Simulation summary

DFT-HSE06 run on Sc2BiSbO8 in Immm, #71 finished: Debye temperature derived from elastic moduli = 553.7 K
DFT-PBEsol run on La2ZnGa2 in C2/m, #12 finished: Debye temperature derived from elastic moduli = 238.5 K
SevenNet-0 (machine-learned potential) run on Hf3TiCr2Si4 in Amm2, #38 finished: Debye temperature derived from elastic moduli = 352.9 K
DFT-PBEsol run on HfWTi2O8 in Cmmm, #65 finished: Debye temperature derived from elastic moduli = 549.5 K
PET-OMat-S (machine-learned potential) run on ZrFeNi3Pd in R3m, #160 finished: Debye temperature derived from elastic moduli = 404.4 K
DFT-PBEsol run on KLi2LuSb2 in C2/m finished: Debye temperature derived from elastic moduli = 228.5 K
SOGGA11 run on Sc2AsPO6 in R3m, #160 finished: Debye temperature derived from elastic moduli = 313.2 K
DFT-PBEsol run on Rb2CaCl2I2 in I4/mmm, #139 finished: Debye temperature derived from elastic moduli = 151.8 K